First-principles data

Hf3VSSe7, 2D slab | DFT (PBEsol) | net moment 0.10 μB per atom
WV2S6, 2D slab, keeping the WMo2S6 lattice | DFT (PBE) | net moment 0.02 μB per atom